Simulation summary

MnB4 (Pnnm, No. 58), under uniaxial strain of +2.25% in the [100] direction, other dimensions fixed by r2SCAN meta-GGA → calculated energy band gap 0.00 eV
Ta6W5Ru (Immm) by SOGGA11 → calculated energy band gap 0.00 eV
Fe2Ba2O7 (Fd-3m, No. 227) by DFT (PBEsol) → calculated energy band gap 0.00 eV
MgPbSeTe (Pmn21, No. 31) by HSE06 hybrid DFT → calculated energy band gap 1.60 eV